La1 Mg4 Ni1 (space group Pmma, orthorhombic) was studied in r2SCAN, where its colour CIELAB (L*) equals 83, its colour CIELAB (a*) equals 1, its colour CIELAB (b*) equals 1 and its colour CIELAB (C*) equals 2. O9 Sr2 Ta5 (space group P4/mmm, tetragonal) was studied in r2SCAN, where its colour CIELAB (L*) equals 60, its colour CIELAB (a*) equals 6, its colour CIELAB (b*) equals -3 and its colour CIELAB (C*) equals 7. Ir1 Nb2 Ti2 (space group I4/mmm, tetragonal) was studied in r2SCAN, where its colour CIELAB (L*) equals 83, its colour CIELAB (a*) equals 1, its colour CIELAB (b*) equals 6 and its colour CIELAB (C*) equals 6. delta′-Ti2N (space group I41/amd) was studied in r2SCAN, where its colour CIELAB (L*) equals 78, its colour CIELAB (a*) equals 0.00, its colour CIELAB (b*) equals 1 and its colour CIELAB (C*) equals 1. Within r2SCAN, Au3 Ga1 Mg1 (space group Pmmn, orthorhombic) is found to have a colour CIELAB (L*) of 87, a colour CIELAB (a*) of -3, a colour CIELAB (b*) of 6 and a colour CIELAB (C*) of 7. Sr2Au2Ga (space group C2/m) was studied in r2SCAN, where its colour CIELAB (L*) equals 79, its colour CIELAB (a*) equals 1, its colour CIELAB (b*) equals 10 and its colour CIELAB (C*) equals 10. Mg3 Pd2 Sr4 (space group C2/m, monoclinic) was studied in r2SCAN, where its colour CIELAB (L*) equals 84, its colour CIELAB (a*) equals -3, its colour CIELAB (b*) equals 13 and its colour CIELAB (C*) equals 13. Within r2SCAN, TiTaGeC (space group P63mc) is found to have a colour CIELAB (L*) of 74, a colour CIELAB (a*) of 3, a colour CIELAB (b*) of 2 and a colour CIELAB (C*) of 3. Within r2SCAN, Ge2 Hf1 Zr2 (space group P4/mbm, tetragonal) is found to have a colour CIELAB (L*) of 74, a colour CIELAB (a*) of -2, a colour CIELAB (b*) of 4 and a colour CIELAB (C*) of 5. Mo1 Ni1 P3 W1 (space group C2/m, monoclinic) was studied in r2SCAN, where its colour CIELAB (L*) equals 77, its colour CIELAB (a*) equals -1, its colour CIELAB (b*) equals 4 and its colour CIELAB (C*) equals 4. Cd1 Li2 Sn1 (space group Fm3̄m, cubic) was studied in r2SCAN, where its colour CIELAB (L*) equals 90, its colour CIELAB (a*) equals -1, its colour CIELAB (b*) equals 0.00 and its colour CIELAB (C*) equals 1. Within r2SCAN, Ir5 Pd1 Y6 (space group Immm, orthorhombic) is found to have a colour CIELAB (L*) of 77, a colour CIELAB (a*) of 6, a colour CIELAB (b*) of 20 and a colour CIELAB (C*) of 21.